Calculated properties

compound & space group & system & method & remark & hole effective mass (harmonic mean over directions) [mₑ] \\
\hline
SiH$_3$F (silyl fluoride) & P2$_1$/c & strained +0.75% in shear between [001] and [010] & DFT-LDA & doubtful & 2.385 \\